Calculated properties

Task: estimate the DFT-r2SCAN result for Cu substituting for Sn in ZnSnSb2 [I-42d] (1 in 8).
Answer: substitutional energy 1.26 eV